Computed values

Compound, Space group, System, Functional, Remark, Result
Zr2Ta3Sc, "P-62m, #189", -, r2SCAN meta-GGA, -, "density of states within about 0.2 eV of the Fermi level 1.220 states/eV per atom; Drude plasma energy (mean over directions) 3.598 eV; Drude plasma energy (in the basal plane) 3.343 eV; Drude plasma energy (along c) 4.059 eV; resistivity times mean free path, ρλ (mean over directions) 11.46 10⁻¹⁶ Ω m²; resistivity times mean free path, ρλ (in the basal plane) 13.80 10⁻¹⁶ Ω m²"
InIr2Ti, "P4/mmm, #123", -, DFT-LDA, -, density of states within about 0.2 eV of the Fermi level 0.576 states/eV per atom; mean Fermi velocity 3.672 10⁵ m/s
Ti3Nb2Zn, Cmmm, on the lattice of Ti3Mo2Zn, WC, -, density of states within about 0.2 eV of the Fermi level 1.242 states/eV per atom
PbSi4C, Imm2, -, DFT-LDA, -, density of states within about 0.2 eV of the Fermi level 0.284 states/eV per atom
ScNiGe, P-62m, -, DFT (PBEsol), -, density of states within about 0.2 eV of the Fermi level 0.580 states/eV per atom; shear modulus (Hill average) 75.70 GPa; Young's modulus (Hill average) 191.6 GPa; elastic constant C11 220.7 GPa; elastic constant C12 76.48 GPa; elastic constant C13 102.8 GPa
Nb2TiMo, C2/m, -, SG4, -, density of states within about 0.2 eV of the Fermi level 1.305 states/eV per atom; mean Fermi velocity 4.353 10⁵ m/s
GeNb3C3Sn, "Pmm2, #25", "+1.5% biaxial strain in the (001) plane, other dimensions held", rVV10, -, "density of states within about 0.2 eV of the Fermi level 0.505 states/eV per atom; energy relative to the unstrained cell 5.881 meV/atom; mean in-plane stress, positive in tension 3.492 GPa"
Heusler Ru2VSi, -, -, DFT-LDA, not the ground state, density of states within about 0.2 eV of the Fermi level 1.046 states/eV per atom; mean Fermi velocity 1.880 10⁵ m/s; spin polarisation near the Fermi level 44.77 %; largest spin moment on one atom 0.569 μB